First-principles data

wolframite-type TaInO4 was studied in DFT-r2SCAN, where its computed least direct gap equals 4.45 eV.
Ca2TiSiO6 (Fm-3m) was studied in DFT-HSE06, where its computed least direct gap equals 4.08 eV.
Within DFT-HSE06, HgCu2TeI2 (Cmc21, orthorhombic) is found to have a computed least direct gap of 2.01 eV.
TaK4Se4F (P-43m, cubic) was studied in DFT-HSE06, where its computed least direct gap equals 3.50 eV.
Within DFT-HSE06, Si2ON2 (Cmc21) is found to have a computed least direct gap of 6.61 eV.
Ca5Sn2As6 (Pbam) (no spin) was studied in DFT-r2SCAN, where its computed least direct gap equals 0.64 eV.
InLi4NaO4 (P2/c, monoclinic) was studied in DFT-HSE06, where its computed least direct gap equals 4.72 eV.
scheelite VErO4 was studied in DFT-HSE06 (remark: 4f levels left out), where its computed least direct gap equals 4.27 eV.